{"compound": "CHC(ads) on Al-terminated CuAl2(001), θ phase", "method": "RPBE//rev-vdW-DF2", "remark": "the same calculation in rev-vdW-DF2 missed its lab check; the surface itself rearranges", "formation energy w.r.t. CH4(g) + H2(g) [eV]": 3.73}
{"compound": "adsorbed AlCl3 on a bare monoclinic HfO2 (001) surface", "system": "adsorbed as the whole molecule, 0.95 per square nanometre", "method": "r2SCAN+rVV10", "remark": "not checked against measurements; counts from the monomer, though the vapour can be largely dimers; the surface is metastable, as it has a lower form; at best metastable, as a reacted form is lower in r2SCAN+rVV10", "adsorption energy, negative when adsorption is favourable [eV]": -3.65}
{"compound": "tetragonal (P42/nmc) ZrO2 with Fe on 18.8% of the cation sites and compensating vacancies on 4.69% of the O sites", "system": "stress-free, one quasi-random Zr26Fe6O61 cell", "method": "HSE06", "remark": "not checked against measurements; the tetragonal cell is distorted, and is tetragonal only on average", "shortest lattice parameter of the pseudocubic cell [Å]": 5.054, "second-longest pseudocubic lattice parameter [Å]": 5.074, "max(apc, bpc, cpc) [Å]": 5.142}
{"compound": "gas-phase dissociative ionization e⁻ + SiEt(OMe) → SiEt + OCH3⁺ (rearranged) + 2 e⁻", "method": "CCSD(T)//ωB97X-D3(BJ)", "remark": "not checked against measurements", "thermochemical threshold Eth(0 K) [eV]": 11.88}
{"compound": "elementary step OOH* + * → OH* + O* on Ru(0001)", "method": "harmonic transition-state theory on optB88-vdW//rev-vdW-DF2", "remark": "the same calculation in rev-vdW-DF2 missed its lab check on barriers; the path may not begin at the reactant's pose; no saddle was found on the path", "log₁₀(k_−1/s⁻¹), reverse step, per site with θ = 1 for each reacting adsorbate, T = 300 °C": -17.6}
{"compound": "clean copper (111) surface", "system": "reaction HfCp(NMe2)3 → Hf(C5H5)(NMe2)2* + NMe2* (HfCp(NMe2)3 = (cyclopentadienyl)tris(dimethylamido)hafnium) at a full inhibitor layer of 1-hexyne (bound by BuCCH → C6H9* + ½ H2; 6.1 per nm²), less one molecule per cell,, supercell area 1.48 nm², p_gas = 10 Pa", "method": "transition-state theory on r2SCAN+rVV10", "remark": "not checked against measurements; a surface atom is drawn up, over an unknown barrier; from a constrained structure, not a true saddle; the final products' energy is unknown; with estimated vibrations", "log10 of the net rate per site in s⁻¹ at 150 °C, ignoring competing reactions": -49.8, "log10 of the net rate per site in s⁻¹ at 250 °C, ignoring competing reactions": -41.3, "log10 of the net rate per site in s⁻¹ at 350 °C, ignoring competing reactions": -35.5}
{"compound": "an isolated pair of neutral C and F atoms", "system": "lowest electronic state found, classical scattering by the repulsive part of the potential, by centre-of-mass energy", "method": "scalar-relativistic ωB97M-V", "remark": "not checked against measurements", "momentum transfer cross-section σmt at a collision energy of 100 eV [Å²]": 1.17, "momentum transfer cross-section σmt at a collision energy of 300 eV [Å²]": 0.660, "momentum transfer cross-section σmt at a collision energy of 1000 eV [Å²]": 0.258, "momentum transfer cross-section σmt at a collision energy of 3000 eV [Å²]": 0.0853}
{"compound": "clean RuAl(110) surface", "system": "Cl atom (bonded to W, and to Ru of the surface; Cl-W 2.32 Å, Cl-surface Ru 2.41 Å) of intact adsorbed WOCl4, surface coverage 1.00 nm⁻²", "method": "PBEsol ΔSCF on r2SCAN+rVV10 geometries", "remark": "its lab check passed, but had no case like this; at best metastable, as a reacted form is lower", "Fermi-referenced Cl 2p3/2 XPS binding energy calibrated to a single measured peak [eV]": 199.29}
{"compound": "near-interfacial oxygen vacancy in the HfO2/Si(001) system", "system": "1.0 Å into the amorphous HfO2 from interface 2, the lower (001) face of Si against HfO2, at a site bonded to 1 Hf + 1 Si", "method": "HSE06", "remark": "one site in one model", "net spin moment, q = 0 [Bohr magnetons]": 0.00, "shortest Si-Hf distance across the vacancy in charge state 0 [Å]": 2.93}
{"compound": "a-InGaZnO (In:Ga:Zn = 4:2:3)", "system": "O atom (bonded to 2 In and 2 Ga; 3.80 Å from the defect) at an O vacancy (charge +2; the missing O was bonded to 4 In; nearest metals In at 2.3 Å, In at 2.3 Å, In at 2.6 Å, In at 2.6 Å and In at 3.3 Å)", "method": "LAK on r2SCAN geometries", "remark": "such values missed their lab check; a learned potential made the glass", "¹⁷O NMR quadrupolar coupling parameter C_Q [MHz]": -1.92}
{"compound": "GaAl7N8", "space_group": "Cm", "system": "Sb-on-Al substitution, ordered-alloy cell, site 4b, N coordination number 4, mean interatomic distance to these N atoms 1.89 Å", "method": "r2SCAN", "Bader charge of the Sb atom in charge state +2 [e]": 2.42, "Bader charge of the Sb atom in charge state +1 [e]": 1.89, "Bader charge of the Sb atom in charge state 0 [e]": 1.50, "Bader charge of the Sb atom in charge state -1 [e]": 0.96, "Bader charge of the Sb atom in charge state -2 [e]": 0.34}
{"compound": "low-density amorphous InGaZnO4 (5.24 g/cm³)", "system": "nearest metal to an H on metal at an O vacancy holding two H (charge +2)", "method": "HSE06 on r2SCAN geometries", "remark": "such values missed their lab check; a learned potential made the glass; some sites include a lasting rearrangement of the glass", "arithmetic mean of the unsigned ⁷¹Ga quadrupole couplings C_Q (eQV_zz/h) at 6 such gallium sites [MHz]": 14.7, "min abs(C_Q) of ⁷¹Ga for 6 sites with Ga as that atom [MHz]": 9.8, "⁷¹Ga nuclear quadrupole coupling constant C_Q (largest absolute value, 6 sites with Ga in that position) [MHz]": 22.7, "1σ scatter in the magnitude of C_Q(⁷¹Ga) over 6 sites occupied by Ga [MHz]": 5.6}
{"compound": "Si(100)(2×1) with two Cl atoms per dimer (one on each Si)", "system": "etch step (*Si)2(*SiCl)SiCl → the surface without it + SiCl2(g) (SiCl2 leaving, with its neighbour's Cl; biaxially strained by -2%), simulation cell of 1.14 nm²", "method": "rev-vdW-DF2//r2SCAN+rVV10", "remark": "not checked against measurements; for the first to leave a perfect terrace; the product is barely a minimum", "reaction energy (to the adsorbed products, before desorption) [eV]": 3.97}
{"compound": "Co(CO)(ads) → Co(ads) + CO(ads) on CoSi2(110) with mixed Co/Si termination", "method": "rev-vdW-DF2", "Co-C bond length in the transition state (breaking bond) [Å]": 2.11, "TS imaginary mode frequency with a frozen slab (absolute value) [cm⁻¹]": 212, "net Bader charge of the adsorbate at the transition state [e]": -0.46, "ΔZPE‡ (forward) [eV]": -0.04}
{"compound": "isolated neutral Mo–I diatomic system", "system": "energies in the center-of-mass system, classical scattering by the repulsive branch of the lowest state identified", "method": "scalar-relativistic ωB97M-V", "remark": "not checked against measurements", "momentum transfer cross-section σmt at a collision energy of 100 eV [Å²]": 5.68, "momentum transfer cross-section σmt at a collision energy of 300 eV [Å²]": 3.56, "momentum transfer cross-section σmt at a collision energy of 1000 eV [Å²]": 1.94, "momentum transfer cross-section σmt at a collision energy of 3000 eV [Å²]": 1.05}
{"compound": "ferroelectric LiNbO3", "space_group": "R3c", "system": "C on Nb's site, with the pure elements as reservoirs", "method": "rev-vdW-DF2 with HSE06 band edges", "remark": "not checked against measurements", "formation energy with the Fermi level at midgap [eV]": 6.64, "equilibrium charge state for a mid-gap Fermi level [e]": -1}
{"compound": "hydroxylated m-ZrO2(-111) with 4.5 bridging OH/nm²", "system": "reaction O-H* + MoOF4 → O-MoOF3* + HF, supercell area 1.33 nm², p_gas = 10 Pa", "method": "transition-state theory on r2SCAN+rVV10", "remark": "this method missed its lab check on sticking probabilities; a lower path may exist", "log10 of the reverse rate constant in s⁻¹ at 250 °C": 4.1, "decadic logarithm of the reaction probability per incident molecule at 250 °C": 0.0}
{"compound": "α-quartz silicon(IV) oxide", "system": "complex of a missing O atom and a missing Si atom, charge +1, spin 1/2, about C1 symmetry, nucleus: O with 2 Si at 1.58 to 1.62 Å, 2.39 Å from the atom with the most spin", "method": "HSE06", "remark": "this charge is never the stable one", "¹⁷O principal hyperfine coupling constant (smallest in magnitude) [MHz]": 0.17, "principal component of A(¹⁷O) with the second-largest magnitude [MHz]": 0.62, "¹⁷O HFC principal value Aii (greatest in magnitude) [MHz]": -21.9, "A_iso^core(¹⁷O) [MHz]": 5.79}
{"compound": "isolated neutral Co–In diatomic system", "system": "lowest state found, referenced to the free atoms", "method": "scalar-relativistic CCSD(T)", "remark": "not checked against measurements; less sure, as one determinant describes the pair poorly", "pair interaction energy at an interatomic distance of 1.2 Å [eV]": 63.84, "pair interaction energy at an interatomic distance of 1.4 Å [eV]": 26.30, "pair interaction energy at an interatomic distance of 1.8 Å [eV]": 3.966}
{"compound": "the aqueous reaction CH3C(O)OOH + H16OSi10 (SMILES O[SiH]1[SiH]2[SiH2][SiH]3[SiH2][SiH]([SiH2]2)[SiH2][SiH]1[SiH2]3) → CH3COOH + H16O2Si10 (SMILES O[SiH]1O[SiH]2[SiH2][SiH]3[SiH2][SiH]([SiH2]2)[SiH2][SiH]1[SiH2]3)", "system": "undissociated molecules at 1 mol/L in pure water, no explicit solvent", "method": "LC-ωPBE-D3(BJ)/SMD//B3LYP-D4", "remark": "checked against only a few measurements", "free-energy change ΔG from reactants to products at 25 °C [kJ/mol]": -491.8}
{"compound": "zinc-blende indium monophosphide", "system": "Er-on-In substitution, at the chemical-potential limit giving the lowest formation energy, Δμ(Er) = -2.98 eV, Δμ(In) = 0 eV (elemental references)", "method": "r2SCAN+rVV10 with HSE06 band edges", "remark": "the guest's 4f shell is frozen; not checked against measurements", "formation energy in the 0 charge state with the Fermi level at the valence band maximum [eV]": 1.66, "formation energy with the Fermi level at midgap [eV]": 1.66}
{"compound": "added K atom in a-Ta36Si14N50", "system": "starting positions at the largest voids, after relaxation, mean over sites", "method": "RPBE on r2SCAN geometries", "remark": "not checked against measurements; a learned potential made the glass; the glass settled further at some sites", "insertion energy relative to bulk K [eV]": 1.62}
{"compound": "P21/c monoclinic phase of HfO2 with Lu dopants on 12.5% of cation sites and Nb co-dopants on 12.5%", "system": "fully relaxed Hf24Lu4Nb4O64 supercell, one special quasi-random structure", "method": "r2SCAN+rVV10", "mass density [g/cm3]": 9.638, "effective polar phonon frequency [cm⁻¹]": 336}
{"compound": "WCl5 on non-crystalline Si3N4 with surface densities of 4.3 NH2 and 4.3 NH per nm²", "system": "adsorbed as the whole molecule, 0.86 per square nanometre", "method": "RPBE-D3//r2SCAN+rVV10", "remark": "not checked against measurements; one small patch, and a learned potential made the glass; the surface is metastable, as it has a lower form; a bond of the surface opens", "adsorption energy, negative when adsorption is favourable [eV]": -2.26}
{"compound": "cation-codoped polar orthorhombic HfO2 containing Y (3.12% of cation sites) and Nb (3.12% of cation sites)", "system": "unstressed, one Hf30YNbO64 special quasi-random structure, single-domain, long axis labelled 1, positive 3 along the polarization relative to the fluorite parent phase", "method": "r2SCAN", "remark": "not checked against measurements", "stress-form piezoelectric constant (e33) [C/m2]": -1.31, "stress-form piezoelectric constant (e31) [C/m2]": -1.99, "stress-form piezoelectric constant (e32) [C/m2]": -1.51, "stress-form piezoelectric constant (e15) [C/m2]": -0.31, "stress-form piezoelectric constant (e24) [C/m2]": 0.66}
{"compound": "single Ti adatom on a freestanding 1T-SnSe2 monolayer", "method": "r2SCAN+rVV10", "thermodynamically stable charge state with the Fermi level at mid-gap [e]": 1}
{"compound": "Al(CH3)3Br(ads) → Al(CH3)2Br(ads) + CH3(ads) on γ-TiAl(110) with Al termination", "method": "harmonic transition-state theory on RPBE//rev-vdW-DF2", "base-10 logarithm of the forward reaction rate constant in s⁻¹ at 200 °C": 1.8, "base-10 logarithm of the forward reaction rate constant in s⁻¹ at 300 °C": 3.6, "base-10 logarithm of the forward reaction rate constant in s⁻¹ at 400 °C": 4.8, "log₁₀(k_−1/s⁻¹), reverse step, per site with θ = 1 for each reacting adsorbate, T = 300 °C": 0.8}
{"compound": "loss of one O atom from adsorbed MoOI to the surface, forming MoI* and O*, on Si-terminated MoSi2(112) in the tetragonal phase", "method": "harmonic transition-state theory on rev-vdW-DF2", "remark": "this method missed its lab check on barriers", "base-10 logarithm of the forward reaction rate constant in s⁻¹ at 200 °C": 2.5, "base-10 logarithm of the forward reaction rate constant in s⁻¹ at 300 °C": 4.3, "base-10 logarithm of the forward reaction rate constant in s⁻¹ at 400 °C": 5.5, "log₁₀(k_−1/s⁻¹), reverse step, per site with θ = 1 for each reacting adsorbate, T = 300 °C": 4.3}
{"compound": "gas-phase abstraction Ir(MeCp)(chd) + CH3 → Ir(cyclo[CH2CHCHCHCHCH])(MeCp) + CH4", "system": "chd: 1,3-cyclohexadiene", "method": "ωB97M-V//ωB97X-D3(BJ)", "remark": "this method missed its lab check on transition metals' reaction enthalpies", "heat of reaction ΔH at 298 K [kJ/mol]": -62.5, "Gibbs free energy of reaction at 100 °C and 1 bar [kJ/mol]": -62.6, "Gibbs free energy of reaction at 200 °C and 1 bar [kJ/mol]": -62.7, "Gibbs free energy of reaction at 300 °C and 1 bar [kJ/mol]": -62.8, "Gibbs free energy of reaction at 400 °C and 1 bar [kJ/mol]": -62.8}
{"compound": "BCl3 adsorbed on bare Ti(0001)", "system": "coverage 0.84 per nm², intact", "method": "r2SCAN+rVV10", "remark": "the slab's magnetism is unchecked; the slab's magnetism is probably much exaggerated; at best metastable, as a reacted form is lower in r2SCAN+rVV10", "E_def,surf [eV]": 0.30, "E_def(adsorbate) [eV]": 1.82, "interaction energy between the distorted adsorbate and distorted surface [eV]": -4.90, "non-local dispersion part of the adsorption energy [eV]": -0.39, "ΔZPE of adsorption [eV]": -0.01, "top harmonic vibrational wavenumber of the adsorbate [cm⁻¹]": 595}
{"compound": "Si2H6_ads + F_ads → SiH3SiH2_ads + HF_ads over MnP-type RhSi(011) with Si termination (cell axes b < a < c)", "method": "harmonic transition-state theory on optB88-vdW//rev-vdW-DF2", "remark": "the same calculation in rev-vdW-DF2 missed its lab check on barriers; the barrier may be far too high, as the path may not begin at the reactant's lowest pose; probably too high; only an estimate, as no saddle converged", "log10 of the forward rate constant in site⁻¹ s⁻¹ at 200 °C and unit coverages": 3.2, "log10 of the forward rate constant in site⁻¹ s⁻¹ at 300 °C and unit coverages": 5.4, "log10 of the forward rate constant in site⁻¹ s⁻¹ at 400 °C and unit coverages": 7.0}
{"compound": "4H-carborundum", "system": "complex of a N-on-C substitution and an interstitial H atom, 4H polytype, charge +1, spin 1/2, on the quasi-cubic site of C, about Cs symmetry, nucleus: Si with 4 C at 1.88 to 1.89 Å, 3.99 Å from the atom with the most spin", "method": "r2SCAN on HSE06 geometries", "remark": "this charge is never the stable one; the isotropic part lacks core polarization", "isotropic ²⁹Si hyperfine parameter A_iso [MHz]": -25.8, "b(²⁹Si) (A∥ = a + 2b) [MHz]": -2.69}